With transition-state theory on rev-vdW-DF2//r2SCAN+rVV10, we obtain for the reaction [C4H7O2]* + Ru(tmm)(CO)3 → [C4H7O2]Ru(tmm)(CO)2* + CO (Ru(tmm)(CO)3 = tricarbonyl(trimethylenemethane)ruthenium) at a full inhibitor layer of butanoic acid (bound by nPrCOOH + OH* → C4H7O2* + H2O; 0.7 per nm²) on methylated a-SiO2 slab modeling SiOCH, bearing 2.8 Si-CH3 groups and 1.4 OH groups per nm² (1.45 nm² cell, gas at 10 Pa) (remark: not checked against measurements; an unconfirmed saddle; one patch of a glass that a learned potential made; the slab may have a lower form; with estimated vibrations) a log k (base 10, k in s⁻¹) for the surface reaction from the adsorbed state at 250 °C of -4.8.